formula; symmetry; method; occupation n_5d per W atom; barycentre of the filled part of the W 5d band referenced to the Fermi energy [eV]; occupation n_3d per Ni atom; barycentre of the filled part of the Ni 3d band referenced to the Fermi energy [eV]; occupation n_5d per Ir atom; barycentre of the filled part of the Ir 5d band referenced to the Fermi energy [eV]
WNi₄Ir; F4̄3m; r²SCAN; 5.0; -3.46; 8.8; -2.44; 8.0; -3.47